DFT results

r2SCAN gives strontium iridium phosphide (SrIrP) (P213) a plasma frequency ω_p of 2.59 eV, a v_F,rms of 5.12 ×10⁵ m/s and an interconnect figure of merit ρλ of 37.8 ×10⁻¹⁶ Ω m². r2SCAN gives the Ti-Zn-Al compound Ti9Zn2Al (P4/mmm) a plasma frequency ω_p of 2.62 eV, a v_F,rms of 2.09 ×10⁵ m/s, an interconnect figure of merit ρλ of 16.3 ×10⁻¹⁶ Ω m², a smallest principal plasma frequency of 2.56 eV, a largest intraband plasma frequency of 2.73 eV and a ρλ product along the best axis of 16.1 ×10⁻¹⁶ Ω m². r2SCAN gives the Sc-Au-Zn compound Sc2Au2Zn15 (R-3m) a plasma frequency ω_p of 4.08 eV, a v_F,rms of 5.10 ×10⁵ m/s, an interconnect figure of merit ρλ of 16.6 ×10⁻¹⁶ Ω m², a smallest principal plasma frequency of 3.83 eV, a largest intraband plasma frequency of 4.54 eV and a ρλ product along the best axis of 13.3 ×10⁻¹⁶ Ω m². r2SCAN predicts that the Nb-Ru-Sn compound NbRuSn (P-62m) has a plasma frequency ω_p of 2.68 eV, a v_F,rms of 3.47 ×10⁵ m/s, an interconnect figure of merit ρλ of 24.7 ×10⁻¹⁶ Ω m², a smallest principal plasma frequency of 1.96 eV, a largest intraband plasma frequency of 3.72 eV and a ρλ product along the best axis of 13.0 ×10⁻¹⁶ Ω m². r2SCAN predicts that Sc3Pt3Al8 (C2/m) has a plasma frequency ω_p of 3.18 eV, a v_F,rms of 4.44 ×10⁵ m/s, an interconnect figure of merit ρλ of 22.7 ×10⁻¹⁶ Ω m², a smallest principal plasma frequency of 2.63 eV, a largest intraband plasma frequency of 3.79 eV and a ρλ product along the best axis of 16.4 ×10⁻¹⁶ Ω m². r2SCAN predicts that Hf5TiC5 (C2/m) has a plasma frequency ω_p of 3.32 eV, a v_F,rms of 4.38 ×10⁵ m/s, an interconnect figure of merit ρλ of 21.3 ×10⁻¹⁶ Ω m², a smallest principal plasma frequency of 2.91 eV, a largest intraband plasma frequency of 3.77 eV and a ρλ product along the best axis of 17.5 ×10⁻¹⁶ Ω m². r2SCAN gives CaYPtGa (Amm2) a plasma frequency ω_p of 3.32 eV, a v_F,rms of 3.95 ×10⁵ m/s, an interconnect figure of merit ρλ of 18.9 ×10⁻¹⁶ Ω m², a smallest principal plasma frequency of 2.95 eV, a largest intraband plasma frequency of 3.56 eV and a ρλ product along the best axis of 15.8 ×10⁻¹⁶ Ω m². r2SCAN gives the La-Cu-In compound LaCuIn5 (P4/mmm) a plasma frequency ω_p of 5.44 eV, a v_F,rms of 8.09 ×10⁵ m/s, an interconnect figure of merit ρλ of 14.5 ×10⁻¹⁶ Ω m², a smallest principal plasma frequency of 5.01 eV, a largest intraband plasma frequency of 5.64 eV and a ρλ product along the best axis of 13.9 ×10⁻¹⁶ Ω m². r2SCAN predicts that the Ti-Pt-Au compound TiPtAu (P4/nmm) has a plasma frequency ω_p of 3.91 eV, a v_F,rms of 4.78 ×10⁵ m/s, an interconnect figure of merit ρλ of 16.4 ×10⁻¹⁶ Ω m², a smallest principal plasma frequency of 2.98 eV, a largest intraband plasma frequency of 4.30 eV and a ρλ product along the best axis of 14.1 ×10⁻¹⁶ Ω m². r2SCAN+rVV10 gives AuSnSe2 (R-3m) a plasma frequency ω_p of 3.28 eV, a v_F,rms of 5.13 ×10⁵ m/s, an interconnect figure of merit ρλ of 24.2 ×10⁻¹⁶ Ω m², a smallest principal plasma frequency of 2.85 eV, a largest intraband plasma frequency of 4.01 eV and a ρλ product along the best axis of 16.1 ×10⁻¹⁶ Ω m². r2SCAN predicts that the Ta-Rh-In compound Ta4Rh5In (P4/mmm) has a plasma frequency ω_p of 5.83 eV, a v_F,rms of 5.64 ×10⁵ m/s, an interconnect figure of merit ρλ of 8.52 ×10⁻¹⁶ Ω m², a smallest principal plasma frequency of 5.19 eV, a largest intraband plasma frequency of 6.13 eV and a ρλ product along the best axis of 7.56 ×10⁻¹⁶ Ω m². r2SCAN gives calcium palladium platinum boride (CaPdPt3B) (P6/mmm) a plasma frequency ω_p of 4.32 eV, a v_F,rms of 5.29 ×10⁵ m/s, an interconnect figure of merit ρλ of 15.3 ×10⁻¹⁶ Ω m², a smallest principal plasma frequency of 4.31 eV, a largest intraband plasma frequency of 4.35 eV and a ρλ product along the best axis of 15.2 ×10⁻¹⁶ Ω m².